Calculated properties

1. W2ReS6, sheet: AM05 E_vac − EF 3.92 eV
2. Mg4CdO5 in Immm, at 8 GPa: SevenNet-l3i5+D3(BJ) (machine-learned potential) atomic volume 9.8 Å³ per atom
3. rock-salt tin monotelluride, under an applied pressure of 1.5 GPa: PBE0 (remark: doubtful: the cells may be in different spin or electronic states, so their differences needn't come from the stated change) computed direct band gap 0.573 eV; vs lab value: SnTe (NaCl type, Fm-3m) at ambient pressure: band gap 0.18 eV (300 K)
4. Ga3In5Se8 in No. 5: SCAN (remark: doubtful: it includes the strain energy of another functional's geometry) E_f -0.48 eV/atom